Simulation summary

According to DD-r2SCANH, K2CaGeO4 (space group I-4) has a calculated energy band gap of 7.22 eV.